First-principles data

harmonic transition-state theory on rev-vdW-DF2 run on isomerization of the cyclic adsorbate cyclo[CCCH₂CH₂CH(O)CH]* to ring-opened CCH₂CH₂CH(O)CHC* on Ru(0001) (remark: this method missed its lab check on barriers) finished: base-10 logarithm of the forward reaction rate constant in s⁻¹ at 200 °C = 9.2, base-10 logarithm of the forward reaction rate constant in s⁻¹ at 300 °C = 9.8, base-10 logarithm of the forward reaction rate constant in s⁻¹ at 400 °C = 10.3, base-10 logarithm of the reverse reaction rate constant in s⁻¹ at 300 °C = 2.0
harmonic transition-state theory on r²SCAN+rVV10//rev-vdW-DF2 run on the reaction RhCp(CO)2* + O* → RhCp(CO)* + CO2* on Rh(111) precovered with 10.2 O per nm², 1.57 nm² cell (remark: the same calculation in rev-vdW-DF2 missed its lab check on clean surfaces' barriers; the slab's lower magnetic state isn't used; may be too fast, as any rise to the separated fragments isn't counted) finished: log10 of the forward rate constant in site⁻¹ s⁻¹ at 200 °C and unit coverages = 0.0, log10 of the forward rate constant in site⁻¹ s⁻¹ at 300 °C and unit coverages = 2.2, log10 of the forward rate constant in site⁻¹ s⁻¹ at 400 °C and unit coverages = 3.8
harmonic transition-state theory on r²SCAN+rVV10//rev-vdW-DF2 run on loss of one H atom from adsorbed CH₂CH to the Ir(211) surface, leaving C₂H₂* and H* (remark: the same calculation in rev-vdW-DF2 missed its lab check on barriers) finished: base-10 logarithm of the forward reaction rate constant in s⁻¹ at 200 °C = 8.5, base-10 logarithm of the forward reaction rate constant in s⁻¹ at 300 °C = 9.3, base-10 logarithm of the forward reaction rate constant in s⁻¹ at 400 °C = 9.8, log10 kb (s⁻¹ per site, unit coverages) at 300 °C = 3.5
harmonic transition-state theory on rev-vdW-DF2 run on loss of one H atom from adsorbed CHCHCO to the Ni(111) surface, leaving CCHCO* and H* (remark: this method missed its lab check on barriers) finished: base-10 logarithm of the forward reaction rate constant in s⁻¹ at 200 °C = 7.0, base-10 logarithm of the forward reaction rate constant in s⁻¹ at 300 °C = 8.1, base-10 logarithm of the forward reaction rate constant in s⁻¹ at 400 °C = 8.9, log10 kb (s⁻¹ per site, unit coverages) at 300 °C = 8.1
harmonic transition-state theory on rev-vdW-DF2 run on elementary step *C₆H₆ → *cyclo[CCHCHCHCHCH] + *H on the Mo(111) facet (remark: this method missed its lab check on barriers) finished: base-10 logarithm of the forward reaction rate constant in s⁻¹ at 200 °C = 3.4, base-10 logarithm of the forward reaction rate constant in s⁻¹ at 300 °C = 5.2, base-10 logarithm of the forward reaction rate constant in s⁻¹ at 400 °C = 6.5, log10 kb (s⁻¹ per site, unit coverages) at 300 °C = 4.5, common logarithm of the reaction probability per molecule striking the surface from the gas at 300 °C = 0.0
harmonic transition-state theory on optB88-vdW//rev-vdW-DF2 run on loss of one H atom from adsorbed SiHF₂ to the surface, forming SiF₂* and H*, on Si-terminated TaSi₂(101̄2) (remark: the same calculation in rev-vdW-DF2 missed its lab check on barriers) finished: base-10 logarithm of the forward reaction rate constant in s⁻¹ at 200 °C = 10.3, base-10 logarithm of the forward reaction rate constant in s⁻¹ at 300 °C = 10.8, base-10 logarithm of the forward reaction rate constant in s⁻¹ at 400 °C = 11.2, log10 kb (s⁻¹ per site, unit coverages) at 300 °C = 9.3
harmonic transition-state theory on optB88-vdW//rev-vdW-DF2 run on Langmuir–Hinshelwood reaction between Al(N(CH₃)₂)3* and Ti(CH₃)Cl₃* giving Al(N(CH₃)₂)3Cl* and Ti(CH₃)Cl₂* on an Al-terminated γ-TiAl(110) slab (remark: the same calculation in rev-vdW-DF2 missed its lab check on barriers) finished: log10 of the forward rate constant in site⁻¹ s⁻¹ at 200 °C and unit coverages = 1.6, log10 of the forward rate constant in site⁻¹ s⁻¹ at 300 °C and unit coverages = 3.6, log10 of the forward rate constant in site⁻¹ s⁻¹ at 400 °C and unit coverages = 5.1, log10 kb (s⁻¹ per site, unit coverages) at 300 °C = 6.9
harmonic transition-state theory on rev-vdW-DF2 run on reaction Ta(CO)* → Ta* + CO* on N-terminated ε-TaN(10-11) (remark: this method missed its lab check on barriers) finished: base-10 logarithm of the forward reaction rate constant in s⁻¹ at 200 °C = 1.6, base-10 logarithm of the forward reaction rate constant in s⁻¹ at 300 °C = 3.7, base-10 logarithm of the forward reaction rate constant in s⁻¹ at 400 °C = 5.2
harmonic transition-state theory on RPBE//rev-vdW-DF2 run on scission of surface-bound BN into adsorbed B and N on the Si-terminated (011) plane of IrSi (Miller indices referred to axes with b < a < c) finished: base-10 logarithm of the forward reaction rate constant in s⁻¹ at 200 °C = -15.3, base-10 logarithm of the forward reaction rate constant in s⁻¹ at 300 °C = -10.3, base-10 logarithm of the forward reaction rate constant in s⁻¹ at 400 °C = -6.9, log10 kb (s⁻¹ per site, unit coverages) at 300 °C = 8.6
harmonic transition-state theory on optB88-vdW//rev-vdW-DF2 run on reaction AlH(iPr-amd)* → AlH* + iPr-amd* on Al/Ni-terminated NiAl(110), iPr-amd: N,N'-diisopropylacetamidinate (remark: the same calculation in rev-vdW-DF2 missed its lab check on barriers; the saddle has no imaginary mode on a rigid slab) finished: base-10 logarithm of the forward reaction rate constant in s⁻¹ at 200 °C = -7.3, base-10 logarithm of the forward reaction rate constant in s⁻¹ at 300 °C = -4.1, base-10 logarithm of the forward reaction rate constant in s⁻¹ at 400 °C = -1.8, log10 kb (s⁻¹ per site, unit coverages) at 300 °C = 4.1
harmonic transition-state theory on rev-vdW-DF2 run on SiClI(a) → SiI(a) + Cl(a) on the Si-terminated (112) face of the tetragonal polymorph of WSi₂ (remark: this method missed its lab check on barriers) finished: base-10 logarithm of the forward reaction rate constant in s⁻¹ at 200 °C = 9.5, base-10 logarithm of the forward reaction rate constant in s⁻¹ at 300 °C = 10.0, base-10 logarithm of the forward reaction rate constant in s⁻¹ at 400 °C = 10.4, log10 kb (s⁻¹ per site, unit coverages) at 300 °C = 7.2
harmonic transition-state theory on r²SCAN+rVV10//rev-vdW-DF2 run on fragmentation of adsorbed SiF₃CH₃ into CH₃ and SiF₃ adspecies on Si-terminated CoSi₂(111) (remark: the same calculation in rev-vdW-DF2 missed its lab check on barriers) finished: base-10 logarithm of the forward reaction rate constant in s⁻¹ at 200 °C = -9.3, base-10 logarithm of the forward reaction rate constant in s⁻¹ at 300 °C = -5.7, base-10 logarithm of the forward reaction rate constant in s⁻¹ at 400 °C = -3.2, log10 kb (s⁻¹ per site, unit coverages) at 300 °C = -11.0, common logarithm of the reaction probability per molecule striking the surface from the gas at 300 °C = -18.8
harmonic transition-state theory on r²SCAN+rVV10//rev-vdW-DF2 run on breakdown of Ti(NH₂)I₃ already adsorbed on N/Ti-terminated TiN(100) into TiI₃* and NH₂* (remark: the same calculation in rev-vdW-DF2 missed its lab check on barriers) finished: base-10 logarithm of the forward reaction rate constant in s⁻¹ at 200 °C = -3.6, base-10 logarithm of the forward reaction rate constant in s⁻¹ at 300 °C = -0.6, base-10 logarithm of the forward reaction rate constant in s⁻¹ at 400 °C = 1.5, log10 kb (s⁻¹ per site, unit coverages) at 300 °C = 10.4
harmonic transition-state theory on r²SCAN+rVV10//rev-vdW-DF2 run on AlH₂Cl* → AlHCl* + H* on Al/Rh-terminated RhAl(110) (remark: the same calculation in rev-vdW-DF2 missed its lab check on barriers; an earlier saddle may be higher) finished: base-10 logarithm of the forward reaction rate constant in s⁻¹ at 200 °C = 12.9, base-10 logarithm of the forward reaction rate constant in s⁻¹ at 300 °C = 12.9, base-10 logarithm of the forward reaction rate constant in s⁻¹ at 400 °C = 12.9, common logarithm of the reaction probability per molecule striking the surface from the gas at 300 °C = 0.0